PBE gives Cd$_{4}$CuP$_{3}$ (P$\bar{6}$m2) (at 1 GPa) a density of states within about 0.2 eV of the Fermi energy of 0.315 states/eV per atom.
PBEsol gives NaPtInPb (F-43m) a density of states within about 0.2 eV of the Fermi energy of 0.343 states/eV per atom and an average v$_{F}$ of 8.667 10⁵ m/s.
PBEsol predicts that PdIrGeSi (Pmn2$_{1}$) has a density of states within about 0.2 eV of the Fermi energy of 0.188 states/eV per atom.
LAK predicts that HfAlC2 (R-3m) (+2% biaxial strain in the (0001) plane) has a density of states within about 0.2 eV of the Fermi energy of 0.489 states/eV per atom, an average v$_{F}$ of 4.732 10⁵ m/s, a strain energy of 11.74 meV/atom and a half-trace of the in-plane stress tensor (compression negative) of 8.355 GPa.
TPSS predicts that Zr4CN3 (Cmmm) has a density of states within about 0.2 eV of the Fermi energy of 0.277 states/eV per atom.
r2SCAN predicts that TaW (Cmmm) (-4.5% uniaxial strain along [010], other dimensions held) has a density of states within about 0.2 eV of the Fermi energy of 0.690 states/eV per atom, an average v$_{F}$ of 6.839 10⁵ m/s, a strain energy of 38.31 meV/atom and a uniaxial stress σ (positive in tension) of -17.25 GPa.
LDA gives Ti2AgCu3Al2 (Pm) a density of states within about 0.2 eV of the Fermi energy of 0.803 states/eV per atom and a maximum site-projected spin moment of 0.000 Bohr magnetons.
TPSS gives ThAu2Al2 (P4/nmm) a density of states within about 0.2 eV of the Fermi energy of 0.401 states/eV per atom.
r2SCAN gives a sheet of VSnS4 (on the lattice of NbSnS4) a density of states within about 0.2 eV of the Fermi energy of 0.239 states/eV per atom, a DOS spin polarization near E$_{F}$ of 95.73 % and a maximum site-projected spin moment of 1.074 Bohr magnetons.
PBEsol gives layered LiNiO2 (R-3m) (+3.6% biaxial strain in the (0001) plane, other dimensions held) a density of states within about 0.2 eV of the Fermi energy of 0.563 states/eV per atom, an average v$_{F}$ of 1.551 10⁵ m/s, a DOS spin polarization near E$_{F}$ of 99.73 %, a maximum site-projected spin moment of 0.737 Bohr magnetons, a strain energy of 23.36 meV/atom and a half-trace of the in-plane stress tensor (compression negative) of 12.30 GPa.
r2SCAN predicts that Ni$_{3}$Co$_{4}$Mn (P$\bar{4}$m2) has a density of states within about 0.2 eV of the Fermi energy of 0.670 states/eV per atom, a DOS spin polarization near E$_{F}$ of -57.24 % and a maximum site-projected spin moment of 3.492 Bohr magnetons.
LDA predicts that GaMnGe (P4/nmm) (-1% biaxial strain in the (100) plane) has a density of states within about 0.2 eV of the Fermi energy of 0.497 states/eV per atom, a DOS spin polarization near E$_{F}$ of 18.15 % and a maximum site-projected spin moment of 2.434 Bohr magnetons. As measured, unstrained GaMnGe (Cu2Sb type, P4/nmm) has an ordered moment of 1.66 μB (for Mn, M(I) site).
r2SCAN gives Al$_{2}$Zn (P$\bar{3}$m1) (-2% biaxial strain in the (0001) plane) a density of states within about 0.2 eV of the Fermi energy of 0.330 states/eV per atom, an average v$_{F}$ of 13.09 10⁵ m/s, a strain energy of 9.928 meV/atom and a half-trace of the in-plane stress tensor (compression negative) of -5.030 GPa.
LDA predicts that Al$_{5}$Co$_{3}$Ir$_{2}$ (P$\bar{6}$m2) has a density of states within about 0.2 eV of the Fermi energy of 1.057 states/eV per atom, a DOS spin polarization near E$_{F}$ of 7.83 % and a maximum site-projected spin moment of 1.401 Bohr magnetons.
PBE predicts that HfTi3N4 (P4/mmm) (-0.5% biaxial strain in the (001) plane) has a density of states within about 0.2 eV of the Fermi energy of 0.422 states/eV per atom, a strain energy of 1.173 meV/atom and a half-trace of the in-plane stress tensor (compression negative) of -3.269 GPa.
BLYP predicts that α-MoB2 (P6/mmm) has a density of states within about 0.2 eV of the Fermi energy of 0.549 states/eV per atom and an average v$_{F}$ of 5.870 10⁵ m/s.
PBE gives ordered Ta$_{0.5}$Nb$_{0.5}$Co$_{3}$ (P4/mmm) (at 12 GPa) a density of states within about 0.2 eV of the Fermi energy of 0.916 states/eV per atom.
PBEsol gives ordered Sn$_{0.625}$Si$_{0.375}$ (P1) (-0.8% biaxial strain in the (001) plane) a density of states within about 0.2 eV of the Fermi energy of 0.286 states/eV per atom, a strain energy of 0.994 meV/atom and a half-trace of the in-plane stress tensor (compression negative) of -0.782 GPa.
LDA (VWN)+SOC gives Al$_{2}$Fe (I4/mmm) (on the lattice of RuAl2) (remark: doubtful) a density of states within about 0.2 eV of the Fermi energy of 0.243 states/eV per atom.
PBE gives In$_{2}$PdPt (C2/m) a density of states within about 0.2 eV of the Fermi energy of 0.370 states/eV per atom and an average v$_{F}$ of 7.961 10⁵ m/s.
GFN1-xTB (tight binding) gives Si$_{2}$CGe (Pmn2$_{1}$) (-0.75% biaxial strain in the (001) plane) a density of states within about 0.2 eV of the Fermi energy of 0.066 states/eV per atom, a strain energy of 1.093 meV/atom and a half-trace of the in-plane stress tensor (compression negative) of -1.404 GPa.
PBE predicts that ThCr2Si2-type Co$_{2}$PrSi$_{2}$ has a density of states within about 0.2 eV of the Fermi energy of 1.462 states/eV per atom, a DOS spin polarization near E$_{F}$ of 46.80 % and a maximum site-projected spin moment of 1.851 Bohr magnetons.
BLYP gives L12 Ag3Au (Pm-3m) a density of states within about 0.2 eV of the Fermi energy of 0.292 states/eV per atom.
PBEsol predicts that Sn$_{2}$GeC (Cm) has a density of states within about 0.2 eV of the Fermi energy of 0.435 states/eV per atom and an average v$_{F}$ of 6.168 10⁵ m/s.
PBE gives SnMn$_{2}$V (Fm$\bar{3}$m) a density of states within about 0.2 eV of the Fermi energy of 0.614 states/eV per atom, an average v$_{F}$ of 2.296 10⁵ m/s, a DOS spin polarization near E$_{F}$ of -85.83 % and a maximum site-projected spin moment of 0.760 Bohr magnetons.
optB88-vdW predicts that ordered Ge$_{0.4}$Si$_{0.6}$C (R3m) has a density of states within about 0.2 eV of the Fermi energy of 0.127 states/eV per atom.
PBEsol predicts that NbSnO4 (Cmmm) (at 9 GPa) has a density of states within about 0.2 eV of the Fermi energy of 0.262 states/eV per atom.
LDA predicts that In2B2P3As (Pmm2) (+1.5% biaxial strain in the (100) plane) has a density of states within about 0.2 eV of the Fermi energy of 0.171 states/eV per atom.
r2SCAN+SOC gives CsCl-type LaCd (Pm$\bar{3}$m) a density of states within about 0.2 eV of the Fermi energy of 1.324 states/eV per atom and an average v$_{F}$ of 2.943 10⁵ m/s.
PBEsol gives a freestanding sheet of SnCuO$_{2}$ (+1.5% biaxial strain in its plane) (remark: doubtful: the average over energy may be far from the value at the Fermi level itself, and can even change the other way) a density of states within about 0.2 eV of the Fermi energy of 0.320 states/eV per atom.
PBE gives VCuNi (Imm2) a density of states within about 0.2 eV of the Fermi energy of 0.736 states/eV per atom and an average v$_{F}$ of 3.294 10⁵ m/s.
SCAN predicts that AlAuFeMn (F$\bar{4}$3m) (remark: doubtful) has a density of states within about 0.2 eV of the Fermi energy of 0.350 states/eV per atom and a DOS spin polarization near E$_{F}$ of 80.03 %.